formula & space group & method & hole mass (harmonic mean over directions) [m_e] \\
\hline
monoclinic ordered Cs$_{1.5}$Rb$_{0.5}$AuP & Pm & HSE06 & 0.987 \\